DFT results

With r²SCAN+rVV10, we obtain for C₆FeGe₂P₆ (P3̄, #147) (at the lattice parameters of FePb₂C₆P₆) an elastic constant C33 of 7.15 GPa, an elastic constant C44 of 9.06 GPa and a Poisson's ratio (Hill average) of -0.400.

With DFT-PBEsol, we obtain for Mn₂Fe₃Co₅ intermetallic (P4/mmm, #123) an elastic constant C33 of 343.6 GPa, an elastic constant C44 of 190.4 GPa, a largest spin moment on one atom of 2.111 μB, a Poisson's ratio (Hill average) of 0.215, a longitudinal speed of sound in a polycrystal of 6.602 km/s and a transverse speed of sound in a polycrystal of 3.978 km/s.

Calculations on BaBrSbSr (R3m, #160) (at the lattice parameters of BaSrSbI) with DFT-PBEsol yield an elastic constant C33 of 23.09 GPa, an elastic constant C44 of 5.46 GPa, a Poisson's ratio (Hill average) of 0.318, a longitudinal speed of sound in a polycrystal of 2.425 km/s, a transverse speed of sound in a polycrystal of 1.252 km/s and an elastic Debye temperature of 121.0 K.

With DFT-r2SCAN, we obtain for Pd₅AuBi intermetallic (P4/mmm, #123) an elastic constant C33 of 174.9 GPa, an elastic constant C44 of 50.53 GPa, a Poisson's ratio (Hill average) of 0.383, a longitudinal speed of sound in a polycrystal of 3.900 km/s, a transverse speed of sound in a polycrystal of 1.699 km/s and an elastic Debye temperature of 219.1 K.

Calculations on La3AgN3 (P4/mmm) with DFT-PBEsol yield an elastic constant C33 of 259.4 GPa, an elastic constant C44 of 51.75 GPa, a Poisson's ratio (Hill average) of 0.277, a longitudinal speed of sound in a polycrystal of 5.242 km/s, a transverse speed of sound in a polycrystal of 2.911 km/s and an elastic Debye temperature of 368.1 K.

With DFT-r2SCAN, we obtain for BeMg₃N₂O (P4/mmm, #123) an elastic constant C33 of 340.4 GPa, an elastic constant C44 of 48.94 GPa, a Poisson's ratio (Hill average) of 0.260, a longitudinal speed of sound in a polycrystal of 9.075 km/s, a transverse speed of sound in a polycrystal of 5.170 km/s and an elastic Debye temperature of 788.3 K.

With HSE06+D3, we obtain for ClPTe (P3m1, #156) an elastic constant C33 of 28.33 GPa, an elastic constant C44 of 10.31 GPa and a Poisson's ratio (Hill average) of 0.227.

With DFT-r2SCAN, we obtain for ordered Mg₀.₅Cd₀.₅Se (P3̄m1, #164) an elastic constant C33 of 136.1 GPa, an elastic constant C44 of 14.11 GPa, a Poisson's ratio (Hill average) of 0.347, a longitudinal speed of sound in a polycrystal of 4.192 km/s, a transverse speed of sound in a polycrystal of 2.030 km/s and an elastic Debye temperature of 242.6 K.

With DFT-r2SCAN, we obtain for hafnium copper silicide (HfCuSi₂) (P4/nmm, #129) an elastic constant C33 of 201.4 GPa, an elastic constant C44 of 121.5 GPa, a Poisson's ratio (Hill average) of 0.223, a longitudinal speed of sound in a polycrystal of 5.749 km/s, a transverse speed of sound in a polycrystal of 3.432 km/s and an elastic Debye temperature of 458.0 K.

Calculations on BaPbTe2 (P4/mmm) with DFT-PBEsol yield an elastic constant C33 of 90.50 GPa, an elastic constant C44 of 8.28 GPa, a Poisson's ratio (Hill average) of 0.288, a longitudinal speed of sound in a polycrystal of 3.054 km/s, a transverse speed of sound in a polycrystal of 1.667 km/s and an elastic Debye temperature of 164.8 K.

With BEEF-vdW, we obtain for potassium zinc phosphide (KZnP) (P6̄m2, #187) (at the lattice parameters of RbZnP) an elastic constant C33 of 40.77 GPa, an elastic constant C44 of 8.94 GPa, a Poisson's ratio (Hill average) of 0.213, a longitudinal speed of sound in a polycrystal of 4.452 km/s, a transverse speed of sound in a polycrystal of 2.688 km/s and an elastic Debye temperature of 292.9 K.

Calculations on ordered TiNi₂Al₀.₅Ga₀.₅ (P4/mmm, #123) with DFT-PBEsol yield an elastic constant C33 of 180.7 GPa, an elastic constant C44 of 80.42 GPa, a Poisson's ratio (Hill average) of 0.366, a longitudinal speed of sound in a polycrystal of 5.855 km/s, a transverse speed of sound in a polycrystal of 2.693 km/s and an elastic Debye temperature of 389.5 K.

With DFT-HSE06, we obtain for titanium copper silicide (TiCuSi) (P6₃/mmc, #194) an elastic constant C33 of 221.7 GPa, an elastic constant C44 of 93.18 GPa, a Poisson's ratio (Hill average) of 0.262, a longitudinal speed of sound in a polycrystal of 6.976 km/s, a transverse speed of sound in a polycrystal of 3.964 km/s and an elastic Debye temperature of 550.3 K.

With DFT (LDA), we obtain for lead oxide (PbO) (P6₃mc, #186) an elastic constant C33 of 36.37 GPa, an elastic constant C44 of 10.34 GPa and a Poisson's ratio (Hill average) of 0.412.

Calculations on Ta₃Mo₅ intermetallic (P4/mmm, #123) with DFT-HSE06 yield an elastic constant C33 of 432.1 GPa, an elastic constant C44 of 75.84 GPa, a Poisson's ratio (Hill average) of 0.322, a longitudinal speed of sound in a polycrystal of 5.504 km/s, a transverse speed of sound in a polycrystal of 2.818 km/s and an elastic Debye temperature of 371.0 K.

With DFT-HSE06, we obtain for Sc₂FeAl₄Sn₂ intermetallic (I4/mmm, #139) an elastic constant C33 of 179.9 GPa, an elastic constant C44 of 27.79 GPa, a Poisson's ratio (Hill average) of 0.281, a longitudinal speed of sound in a polycrystal of 5.636 km/s, a transverse speed of sound in a polycrystal of 3.110 km/s and an elastic Debye temperature of 388.6 K.

With DFT-PBEsol, we obtain for Pd2NiSn (P4/nmm) an elastic constant C33 of 212.3 GPa, an elastic constant C44 of 77.00 GPa, a Poisson's ratio (Hill average) of 0.369, a longitudinal speed of sound in a polycrystal of 4.767 km/s, a transverse speed of sound in a polycrystal of 2.171 km/s and an elastic Debye temperature of 297.9 K.

With DFT-PBEsol, we obtain for cesium nickel hydride (Cs₂NiH₅) (P4/mmm, #123) an elastic constant C33 of 41.87 GPa, an elastic constant C44 of 18.03 GPa, a highest zone-centre vibration of the computed cell of 1797 cm⁻¹, a Poisson's ratio (Hill average) of 0.233, a longitudinal speed of sound in a polycrystal of 3.218 km/s and a transverse speed of sound in a polycrystal of 1.900 km/s.

Calculations on Mg₂CoZn₃ intermetallic (R3̄m, #166) with DFT-PBEsol yield an elastic constant C33 of 203.7 GPa, an elastic constant C44 of 60.04 GPa, a Poisson's ratio (Hill average) of 0.248, a longitudinal speed of sound in a polycrystal of 5.512 km/s, a transverse speed of sound in a polycrystal of 3.190 km/s and an elastic Debye temperature of 430.4 K.

Calculations on Hf₄Ni₃Zn intermetallic (P4/mmm, #123) with DFT-PBEsol yield an elastic constant C33 of 190.8 GPa, an elastic constant C44 of 48.13 GPa, a Poisson's ratio (Hill average) of 0.363, a longitudinal speed of sound in a polycrystal of 4.144 km/s, a transverse speed of sound in a polycrystal of 1.921 km/s and an elastic Debye temperature of 255.9 K.

Calculations on TaTi₆ intermetallic (I4/mmm, #139) with DFT-PBEsol yield an elastic constant C33 of 153.2 GPa, an elastic constant C44 of 36.67 GPa, a Poisson's ratio (Hill average) of 0.400, a longitudinal speed of sound in a polycrystal of 4.828 km/s, a transverse speed of sound in a polycrystal of 1.974 km/s and an elastic Debye temperature of 260.4 K.

With DFT-r2SCAN, we obtain for Sr3In2O5Te (P4/mmm) an elastic constant C33 of 100.8 GPa, an elastic constant C44 of 31.76 GPa, a Poisson's ratio (Hill average) of 0.309, a longitudinal speed of sound in a polycrystal of 4.831 km/s, a transverse speed of sound in a polycrystal of 2.540 km/s and an elastic Debye temperature of 321.4 K.

Calculations on Ti₅W₄Al intermetallic (P4/mmm, #123) with DFT-PBEsol yield an elastic constant C33 of 235.4 GPa, an elastic constant C44 of 46.57 GPa, a Poisson's ratio (Hill average) of 0.369, a longitudinal speed of sound in a polycrystal of 4.807 km/s, a transverse speed of sound in a polycrystal of 2.192 km/s and an elastic Debye temperature of 294.3 K.

Calculations on LaLuBi₂ intermetallic (P4/mmm, #123) with DFT-PBEsol yield an elastic constant C33 of 141.4 GPa, an elastic constant C44 of 18.14 GPa, a Poisson's ratio (Hill average) of 0.267, a longitudinal speed of sound in a polycrystal of 3.208 km/s, a transverse speed of sound in a polycrystal of 1.810 km/s and an elastic Debye temperature of 188.3 K.

With DFT-r2SCAN, we obtain for aluminum molybdenum oxide (Al₆MoO₁₂) (R3̄, #148) an elastic constant C33 of 365.4 GPa, an elastic constant C44 of 151.6 GPa, a Poisson's ratio (Hill average) of 0.280, a longitudinal speed of sound in a polycrystal of 9.619 km/s, a transverse speed of sound in a polycrystal of 5.315 km/s and an elastic Debye temperature of 846.9 K.

With DFT-PBEsol, we obtain for scandium palladium arsenide (ScPdAs₂) (P4/nmm, #129) an elastic constant C33 of 157.8 GPa, an elastic constant C44 of 49.53 GPa, a Poisson's ratio (Hill average) of 0.314, a longitudinal speed of sound in a polycrystal of 4.770 km/s, a transverse speed of sound in a polycrystal of 2.483 km/s and an elastic Debye temperature of 321.1 K.

Calculations on Mg₄Pt₂PdCu intermetallic (R3̄m, #166) with DFT-PBEsol yield an elastic constant C33 of 211.0 GPa, an elastic constant C44 of 25.86 GPa, a Poisson's ratio (Hill average) of 0.392, a longitudinal speed of sound in a polycrystal of 4.028 km/s, a transverse speed of sound in a polycrystal of 1.695 km/s and an elastic Debye temperature of 229.8 K.

With DFT-PBEsol, we obtain for Nb₂V₃Mo intermetallic (R3̄m, #166) an elastic constant C33 of 312.3 GPa, an elastic constant C44 of 66.17 GPa, a Poisson's ratio (Hill average) of 0.361, a longitudinal speed of sound in a polycrystal of 6.131 km/s, a transverse speed of sound in a polycrystal of 2.861 km/s and an elastic Debye temperature of 386.8 K.

With DFT-HSE06, we obtain for Ta2PtNiCu2Al2 (P-4m2) an elastic constant C33 of 242.1 GPa, an elastic constant C44 of 86.17 GPa, a Poisson's ratio (Hill average) of 0.366, a longitudinal speed of sound in a polycrystal of 4.834 km/s, a transverse speed of sound in a polycrystal of 2.219 km/s and an elastic Debye temperature of 307.1 K.

Calculations on titanium tantalum cadmium carbide (Ti₃TaCd₂C₂) (P3m1, #156) with DFT-PBEsol yield an elastic constant C33 of 227.1 GPa, an elastic constant C44 of 54.31 GPa, a Poisson's ratio (Hill average) of 0.269, a longitudinal speed of sound in a polycrystal of 5.410 km/s, a transverse speed of sound in a polycrystal of 3.041 km/s and an elastic Debye temperature of 411.3 K.

With DFT (LDA), we obtain for zirconium selenide (ZrSe₂) (R3̄m, #166) (at the lattice parameters of SnSe₂) an elastic constant C33 of 42.96 GPa, an elastic constant C44 of 6.48 GPa and a Poisson's ratio (Hill average) of 0.277.

Calculations on BrRhS (P3m1, #156) with r²SCAN+rVV10 yield an elastic constant C33 of 33.23 GPa, an elastic constant C44 of 8.28 GPa and a Poisson's ratio (Hill average) of 0.281.